* amorphous InGaZnO4, O atom (neighbours Ga at 1.84 Å (which has 3 O), Zn at 1.95 Å (5 O), Zn at 1.98 Å (5 O); 2.53 Å from the defect) at an O vacancy (charge 0; the missing O was bonded to 1 In, 1 Ga and 2 Zn; nearest metals Ga at 1.5 Å, Zn at 1.7 Å, In at 2.3 Å, Zn at 2.6 Å and Zn at 3.3 Å): LAK on r2SCAN geometries (remark: such values missed their lab check; a learned potential made the glass) NQCC C_Q for ¹⁷O -3.53 MHz, electric field gradient asymmetry parameter 0.84